Computed values

Within r²SCAN, the perfect 60° dislocation in ZnSe [F-43m] (Burgers vector 1/2⟨110⟩, line along ⟨110⟩, glide plane (111), lowest core structure found, dipole array with cores 19 Å apart) (remark: not checked against measurements; the cell has little or no gap, so it may not be converged) is found to have a d_min(Zn-Se) at the Se core of 2.37 Å and a d_max(Zn–Se) at the Se core of 2.68 Å.